Task: estimate the r2SCAN + spin-orbit coupling result for electrons in hexagonal BaTiO3 (P63/mmc).
Answer: Seebeck coefficient (1e+18 cm⁻³ doping, 600 K) -584 μV/K, Seebeck coefficient (1e+19 cm⁻³ doping, 600 K) -388 μV/K, Seebeck coefficient (1e+20 cm⁻³ doping, 600 K) -215 μV/K and Seebeck coefficient (1e+21 cm⁻³ doping, 600 K) -140 μV/K

Q: What does r2SCAN + spin-orbit coupling give for conduction-band electrons in Sr2ZnS3 (#62)?
A: The Seebeck coefficient (1e+18 cm⁻³ doping, 600 K) is -508 μV/K, the Seebeck coefficient (1e+19 cm⁻³ doping, 600 K) is -312 μV/K and the Seebeck coefficient (1e+20 cm⁻³ doping, 600 K) is -139 μV/K.

Task: estimate the r2SCAN + spin-orbit coupling result for conduction-band electrons in RbHoSe2 (#166).
Answer: Seebeck coefficient (1e+18 cm⁻³ doping, 600 K) -620 μV/K, Seebeck coefficient (1e+19 cm⁻³ doping, 600 K) -423 μV/K, Seebeck coefficient (1e+20 cm⁻³ doping, 600 K) -231 μV/K and Seebeck coefficient (1e+21 cm⁻³ doping, 600 K) -81 μV/K

Q: What does HSE06 + spin-orbit coupling give for holes in Zn3Al2S6 (R3)?
A: The Seebeck coefficient (1e+18 cm⁻³ doping, 600 K) is 686 μV/K, the Seebeck coefficient (1e+19 cm⁻³ doping, 600 K) is 488 μV/K, the Seebeck coefficient (1e+20 cm⁻³ doping, 600 K) is 291 μV/K and the Seebeck coefficient (1e+21 cm⁻³ doping, 600 K) is 111 μV/K.

Task: estimate the r2SCAN + spin-orbit coupling result for conduction-band electrons in In2TeS2 (#109).
Answer: Seebeck coefficient (1e+18 cm⁻³ doping, 600 K) -410 μV/K, Seebeck coefficient (1e+19 cm⁻³ doping, 600 K) -219 μV/K and Seebeck coefficient (1e+20 cm⁻³ doping, 600 K) -78 μV/K

Q: What does HSE06 + spin-orbit coupling give for conduction-band electrons in Hg3Se2S (#9)?
A: The Seebeck coefficient (1e+18 cm⁻³ doping, 600 K) is -67 μV/K and the Seebeck coefficient (1e+19 cm⁻³ doping, 600 K) is -70 μV/K.

Task: estimate the r2SCAN + spin-orbit coupling result for holes in ordered PtCd0.5Zn0.5 (#123) (remark: The undoped crystal's own electrons and holes change the coefficient by 10 μV/K or more up to 10²¹ per cm³ at 300 K, up to 10²¹ at 600 K and up to 10²¹ at 900 K, and the second set's often at heavier doping and lower temperature too. Those values hang on the overlap, and on giving electrons and holes the same relaxation time).
Answer: Seebeck coefficient (1e+18 cm⁻³ doping, 600 K) 0 μV/K, Seebeck coefficient (1e+19 cm⁻³ doping, 600 K) 0 μV/K, Seebeck coefficient (1e+20 cm⁻³ doping, 600 K) 0 μV/K and Seebeck coefficient (1e+21 cm⁻³ doping, 600 K) 1 μV/K

Q: What does r2SCAN + spin-orbit coupling give for holes in HgO (#154)?
A: The Seebeck coefficient (1e+18 cm⁻³ doping, 600 K) is 776 μV/K, the Seebeck coefficient (1e+19 cm⁻³ doping, 600 K) is 578 μV/K, the Seebeck coefficient (1e+20 cm⁻³ doping, 600 K) is 381 μV/K and the Seebeck coefficient (1e+21 cm⁻³ doping, 600 K) is 192 μV/K.

Q: What does HSE06 + spin-orbit coupling give for conduction-band electrons in FeSi-type OsSi (#198)?
A: The Seebeck coefficient (1e+18 cm⁻³ doping, 600 K) is -649 μV/K, the Seebeck coefficient (1e+19 cm⁻³ doping, 600 K) is -570 μV/K, the Seebeck coefficient (1e+20 cm⁻³ doping, 600 K) is -374 μV/K and the Seebeck coefficient (1e+21 cm⁻³ doping, 600 K) is -184 μV/K.

Task: estimate the r2SCAN + spin-orbit coupling result for electrons in Cd4OF6 (P42/nmc).
Answer: Seebeck coefficient (1e+18 cm⁻³ doping, 600 K) -456 μV/K, Seebeck coefficient (1e+19 cm⁻³ doping, 600 K) -262 μV/K and Seebeck coefficient (1e+20 cm⁻³ doping, 600 K) -98 μV/K

Task: estimate the HSE06 + spin-orbit coupling result for holes in SrPO3F (P21/c) (remark: The holes are so heavy that they may hop rather than move in bands, which the calculation assumes).
Answer: Seebeck coefficient (1e+18 cm⁻³ doping, 600 K) 824 μV/K, Seebeck coefficient (1e+19 cm⁻³ doping, 600 K) 626 μV/K, Seebeck coefficient (1e+20 cm⁻³ doping, 600 K) 428 μV/K and Seebeck coefficient (1e+21 cm⁻³ doping, 600 K) 230 μV/K

Task: estimate the r2SCAN + spin-orbit coupling result for holes in C4H6FKN2O6S (#2) (remark: The holes are so heavy that they may hop rather than move in bands, which the calculation assumes).
Answer: Seebeck coefficient (1e+18 cm⁻³ doping, 600 K) 764 μV/K, Seebeck coefficient (1e+19 cm⁻³ doping, 600 K) 565 μV/K, Seebeck coefficient (1e+20 cm⁻³ doping, 600 K) 366 μV/K and Seebeck coefficient (1e+21 cm⁻³ doping, 600 K) 161 μV/K

Task: estimate the HSE06 + spin-orbit coupling result for holes in β-AgVO3 (#8) (remark: The holes are so heavy that they may hop rather than move in bands, which the calculation assumes).
Answer: Seebeck coefficient (1e+18 cm⁻³ doping, 600 K) 792 μV/K, Seebeck coefficient (1e+19 cm⁻³ doping, 600 K) 594 μV/K, Seebeck coefficient (1e+20 cm⁻³ doping, 600 K) 395 μV/K and Seebeck coefficient (1e+21 cm⁻³ doping, 600 K) 192 μV/K

Q: What does HSE06 + spin-orbit coupling give for conduction-band electrons in BiZnO2F (#99)?
A: The Seebeck coefficient (1e+18 cm⁻³ doping, 600 K) is -489 μV/K, the Seebeck coefficient (1e+19 cm⁻³ doping, 600 K) is -292 μV/K and the Seebeck coefficient (1e+20 cm⁻³ doping, 600 K) is -114 μV/K.

Q: What does r2SCAN + spin-orbit coupling give for holes in Cu2Al2TeS3 (#5)?
A: The Seebeck coefficient (1e+18 cm⁻³ doping, 600 K) is 701 μV/K, the Seebeck coefficient (1e+19 cm⁻³ doping, 600 K) is 504 μV/K, the Seebeck coefficient (1e+20 cm⁻³ doping, 600 K) is 317 μV/K and the Seebeck coefficient (1e+21 cm⁻³ doping, 600 K) is 165 μV/K.

Task: estimate the r2SCAN + spin-orbit coupling result for holes in ordered Ge0.4375Si0.5625 (#1) (remark: The undoped crystal's own electrons and holes change the coefficient by 10 μV/K or more up to 10¹⁹ per cm³ at 900 K, and the second set's often at heavier doping and lower temperature too. Those values hang on the gap, and on giving electrons and holes the same relaxation time. r2SCAN usually makes a gap too narrow. HSE06 gives these bands a gap of 1.00 eV).
Answer: Seebeck coefficient (1e+18 cm⁻³ doping, 600 K) 554 μV/K, Seebeck coefficient (1e+19 cm⁻³ doping, 600 K) 368 μV/K, Seebeck coefficient (1e+20 cm⁻³ doping, 600 K) 190 μV/K and Seebeck coefficient (1e+21 cm⁻³ doping, 600 K) 57 μV/K